Calculated properties

Q: What does GGA-PBE give for B2 PtAl (remark: without LO-TO splitting)?
A: The top optical phonon is 211 cm⁻¹.

Task: estimate the GGA-PBE result for Ge2 Sb2 Se5 (Cm).
Answer: volume 27.0 Å³ per atom

Task: estimate the GGA-PBE result for a sheet of Bi1 Br1 S1 (under an in-plane biaxial strain of +0.75%).
Answer: ionization potential 6.71 eV

Q: What does GGA-PBE give for N8 Si5 Zr1 (I-4) (remark: doubtful: it includes the strain energy of another functional's geometry)?
A: The energy of formation is -0.88 eV per atom.

Q: What does HSE06@PBE give for F2 Pb1 (P4_12_12) (cell parameters taken from SnF2)?
A: The theoretical smallest direct gap is 5.464 eV.
As measured, unstrained F2 Pb1 (cubic, Fm-3m) has a band gap of 5.0 eV.

Task: estimate the GGA-PBEsol result for Ge1 N2 O1 Si1 (Cm) (under uniaxial strain of +2.4% in the [001] direction, other dimensions fixed).
Answer: energy relative to the unstrained cell 6.067 meV/atom and uniaxial stress, positive in tension 6.574 GPa

Task: estimate the PET-OMat-S (machine-learned potential) result for LaYAl2O6 (I-42m).
Answer: volume 10.7 Å³ per atom

Task: estimate the PET-MAD-S 1.6 (machine-learned potential) result for Li2InAlTe4 (I-4).
Answer: shear modulus (Hill average) 12.63 GPa, Young's modulus (Hill average) 32.70 GPa, elastic constant C11 35.76 GPa, elastic constant C12 19.04 GPa, elastic constant C13 22.73 GPa and elastic constant C33 39.37 GPa

Task: estimate the GGA-PBEsol result for Ga1 Li2 Pd1 (F-43m).
Answer: volume 13.7 Å³ per atom

Q: What does DFT-LDA give for In4 P1 Sb3 (P-43m) (ε_[110] = +0.75%, uniaxial)?
A: The lowest optical phonon at the zone centre (negative if imaginary) is 41.25 cm⁻¹.

Q: What does PBE0@PBE give for Ga2AlP3 (P3m1) (on the lattice of Ga2AlAs3)?
A: The theoretical smallest direct gap is 2.259 eV.

Q: What does GW (G0W0@PBE) give for TlGaSSe (P3m1) (+2.25% biaxial strain in the (0001) plane) (remark: doubtful: the step to a band edge, which was taken from another method's bands, may not hold here)?
A: The theoretical band gap is 0.00 eV.